First-principles data

At the r2SCAN shifted to the HSE06 gap + SOC level, BiBO₃ (R3m) shows an ordinary refractive index at 589 nm of 2.24 and a c-axis refractive index at 589 nm of 2.06.
At the r2SCAN+rVV10 shifted to the HSE06 gap level, C₁₄H₁₂N₄PbS₂ (Pc) shows a refractive index n for 589 nm light polarised at 4° to the c axis of 1.76, a RI at 589 nm (almost normal to the bc plane) of 1.93 and a n (E ∥ b, λ = 589 nm) of 2.04.